| Formula | System | Theory | Remark | Bader charge of the reacting N atom at the transition state [e] | Bader charge of the reacting H atom at the transition state [e] | Bader charge of the reacting W atom at the transition state [e] | Bader charge of the reacting Cl atom at the transition state [e] |
|---|---|---|---|---|---|---|---|
| amorphous Si$_3$N$_4$ with 4.3×10¹⁴ cm⁻² NH$_2$ and 4.3×10¹⁴ cm⁻² NH | reaction N-H* + WCl5 → N-WCl4* + HCl at a full inhibitor layer of acetic acid (bound by AcOH + NH2* → C2H3O2* + NH3; 4.3 per nm²), less one molecule per cell,, 1.16 nm² supercell | r2SCAN+rVV10 | an unconfirmed saddle; one patch of a glass that a learned potential made; the slab has a lower form | -1.92 | 0.41 | 2.31 | -0.45 |